Simulation summary

According to transition-state theory on ωB97M-V//r2SCAN+rVV10, the reaction O-H* + Ru(tmm)(CO)3 → O-Ru(CO)3(tmm·H)* (Ru(tmm)(CO)3 = tricarbonyl(trimethylenemethane)ruthenium) at a full inhibitor layer of butanethiol (bound by BuSH → C4H9S* + H*; 0.7 per nm²) on dried amorphous SiO2, with strained, exposed Si and 1.4 free OH per nm² (1.45 nm² cell, gas at 10 Pa) (remark: not checked against measurements; from a constrained structure, not a true saddle; one patch of a glass that a learned potential made; the product can fall back, so it assumes a further step that takes 1 s; the slab has a lower form; the true top may be higher; with estimated vibrations) has a log10(net TOF / s⁻¹) at 150 °C, without competing reactions of -9.0, a log10(net TOF / s⁻¹) at 250 °C, without competing reactions of -7.5 and a log10(net TOF / s⁻¹) at 350 °C, without competing reactions of -6.9.
According to transition-state theory on r2SCAN+rVV10, the reaction Hf(OiPr)4 → Hf(OiPr)3* + OiPr* (Hf(OiPr)4 = tetraisopropoxohafnium) on amorphous HfO<sub>2</sub> surface with an OH density of 6.7 nm⁻² (2.39 nm² periodic slab, gas held at 10 Pa) (remark: this method missed its lab check on sticking probabilities; one patch of a glass that a learned potential made; other bonds change too; the product can fall back, so it assumes a further step that takes 1 s; the saddle may be that of another motion; with estimated vibrations) has a log10(net TOF / s⁻¹) at 150 °C, without competing reactions of -7.6, a log10(net TOF / s⁻¹) at 250 °C, without competing reactions of -6.2, a log10(net TOF / s⁻¹) at 350 °C, without competing reactions of -5.3 and a log10(net TOF / s⁻¹) at 450 °C, without competing reactions of -4.6.
At the transition-state theory on r2SCAN+rVV10 level, the reaction HfCp(NMe2)3 → Hf(C5H5)(NMe2)2* + NMe2* (HfCp(NMe2)3 = (cyclopentadienyl)tris(dimethylamido)hafnium) at a full inhibitor layer of butyltrihydroxysilane (bound by Si(nBu)(OH)3 → SiC4H11O3* + ½ H2; 5.4 per nm²), less one molecule per cell, on clean W(110) surface (1.48 nm² periodic slab, gas held at 10 Pa) (remark: not checked against measurements; from a constrained structure, not a true saddle; the final products' energy is unknown; the reference layer relaxed to a lower form; with estimated vibrations) shows a log10(net TOF / s⁻¹) at 150 °C, without competing reactions of -100.9, a log10(net TOF / s⁻¹) at 250 °C, without competing reactions of -83.0 and a log10(net TOF / s⁻¹) at 350 °C, without competing reactions of -70.8.